compound & space group & case & functional & remark & result & measured \\
\hline
RbCaBi & P4/nmm & - & r²SCAN & - & volume 43.0 Å^3/atom & - \\
Ra3BaCo4O12 (radium barium cobalt oxide) & Imm2 & - & r2SCAN+U & the magnetic order is undecided & highest magnetic moment on any atom 0.98 μ_B; magnetization 0.00 T; energy change from FM to the most stable non-FM ordering 0.0 meV per magnetic atom & - \\
antiferrodistortive EuTiO3 & - & - & r²SCAN & - & crystallographic density Dx 6.98 g/cc; ΔE vs. competing phases -55 meV per atom; atomisation energy per atom 6.54 eV atom⁻¹; total DOS at the Fermi energy 0.26 per eV per atom & EuTiO3 (perovskite type, Pm-3m): density 6.952 g/cm³ (X-ray cell volume) \\
KTlPb2S3 (potassium thallium lead sulfide) & Pm & - & r2SCAN with spin-orbit coupling & - & Rashba parameter at the conduction band minimum (r2SCAN) 0.32 eV Å; uniaxial spin fraction at the CB edge (r2SCAN) 83 %; overall uniaxial spin fraction at the conduction band minimum in r²SCAN 83 %; r2SCAN VBM valley splitting 0.000 meV & - \\
La3Al4B12 (lanthanum aluminum boride) & I4/mmm & - & GGA-PBE & - & crystallographic density Dx 4.40 g/cc; ΔE vs. competing phases 45 meV per atom; atomisation energy per atom 5.80 eV atom⁻¹; total DOS at the Fermi energy 0.24 per eV per atom & - \\
VI2 (vanadium iodide) & Pnnm & - & r²SCAN & - & ΔHf -0.77 eV atom⁻¹ & VI2 (hexagonal, P-3m1): formation enthalpy -263.59 kJ/mol (298 K) \\
IrGe (iridium germanide) & C2/m & - & r²SCAN & - & calculated E_gap 0.00 eV & IrGe (B13, MnP type, Pnma): band gap 0 eV (a metal, no gap) \\
alpha-NaAsF6 & - & compare: elements & RPBE & - & bandgap computed using the RPBE functional 5.10 eV & - \\
CsMnSb2 (cesium manganese antimonide) & I4/mmm & - & r2SCAN+rVV10 & - & crystallographic density Dx 5.23 g/cc; ΔE vs. competing phases 54 meV per atom; atomisation energy per atom 2.83 eV atom⁻¹; total DOS at the Fermi energy 0.40 per eV per atom & - \\
Ca2MnO2(OH)3 & P-1 & - & r2SCAN+U+rVV10 & - & highest magnetic moment on any atom 3.29 μ_B; magnetization 0.00 T; energy change from FM to the most stable non-FM ordering -43 meV per magnetic atom & - \\
HfBe intermetallic & Cmcm & - & GGA-PBE & - & bulk modulus B0 116 GPa & - \\
Ta5C2S4 & P3m1 & - & GGA-PBE & - & net magnetization 0.00 μ_B/atom & - \\
ScMn3FeIr5 intermetallic & I4_1md & - & r²SCAN & - & ΔE vs. competing phases 94 meV per atom; atomisation energy per atom 5.85 eV atom⁻¹ & - \\
CoAl2F9 (cobalt aluminum fluoride) & P-3m1 & - & r2SCAN+U & - & Li insertion capacity 92 mAh/g; average lithium insertion voltage 4.55 V & - \\
SrCuPt2O6 (strontium copper platinum oxide) & Cmmm & - & r²SCAN & - & crystallographic density Dx 8.77 g/cc; atomisation energy per atom 4.59 eV atom⁻¹ & - \\
Ba2Pt & R-3m & - & r2SCAN+rVV10 & - & crystallographic density Dx 5.86 g/cc; ΔE vs. competing phases -30 meV per atom; atomisation energy per atom 4.19 eV atom⁻¹; total DOS at the Fermi energy 0.44 per eV per atom & - \\
CaCu5-type ThCo5 & - & double counting: fixed, kelvin: 600 & PBEsol+DMFT at 600 K with a fixed double counting, paramagnetic & - & DMFT gap in the paramagnetic phase 0.0 eV; mass enhancement m*/m from DFT+DMFT 1.9; DMFT Sommerfeld coefficient Cel/T per formula unit 71.2 mJ/(mol K²); maximum single-axis long-lived local moment of the paramagnetic phase from DMFT 0.6 μ_B; largest instantaneous local magnetic moment along one axis from DMFT 1.56 μ_B & - \\
NiAlCrO4 (nickel aluminum chromium oxide) & P4_122 & - & r2SCAN+U & - & bulk modulus B0 221 GPa & - \\
BaGa2SnSe6 (barium gallium tin selenide) & P1 & - & HSE & - & calculated E_gap 2.17 eV & BaGa2SnSe6 (trigonal, R3): band gap 1.95 eV \\
U3Ni6Si2 (uranium nickel silicide) & Im-3m & - & r²SCAN & - & crystallographic density Dx 11.71 g/cc; ΔE vs. competing phases 41 meV per atom; atomisation energy per atom 5.32 eV atom⁻¹; total DOS at the Fermi energy 1.08 per eV per atom & - \\
KCuZrS3 (potassium copper zirconium sulfide) & Cmcm & - & r²SCAN & - & energy to release solid elemental sulfur 1.77 eV per S atom; first-stage gravimetric sulfur release capacity 7.4 % & - \\
AgCr3V2S8 (silver chromium vanadium sulfide) & Cm & - & r²SCAN & the magnetic order is undecided & net magnetization 0.50 μ_B/atom & - \\
ThOsTe (thorium osmium telluride) & F-43m & - & r²SCAN & - & volume 25.3 Å^3/atom & - \\
CsLiMnO3 & Pmma & - & r2SCAN+U & - & ΔHf -1.94 eV atom⁻¹ & - \\
Ba2SrMoO6 (barium strontium molybdenum oxide) & I4/m & spin polarization neglected & GGA-PBE & - & crystallographic density Dx 5.74 g/cc; atomisation energy per atom 5.67 eV atom⁻¹ & - \\
CuAlSnSe4 (copper aluminum tin selenide) & I-4 & - & HSEsol & - & calculated E_gap 1.75 eV & CuAlSnSe4 (tetragonal): band gap 1.9 eV \\
MoO(OH) & R3m & - & r2SCAN+U & - & net magnetization 0.00 μ_B/atom & - \\
NdMnCuGe2 (neodymium manganese copper germanide) & P4_2/mmc & - & r²SCAN & - & volume 18.3 Å^3/atom & - \\
TlCrO3 (thallium chromium oxide) & P6_322 & - & r2SCAN+U & - & ΔHf -1.52 eV atom⁻¹ & - \\
Na2CrO4 (sodium chromium oxide) & Fd-3m & - & r2SCAN+U & - & ΔHf -1.97 eV atom⁻¹ & Na2CrO4 (orthorhombic, Cmcm): formation enthalpy -1342 kJ/mol (298 K) \\
Nb2NiOs5 intermetallic & Amm2 & - & r²SCAN & - & calculated E_gap 0.00 eV & - \\
ordered ZnTe0.75S0.25 & I-42m & - & r2SCAN+rVV10 & - & ΔE vs. competing phases 30 meV per atom & - \\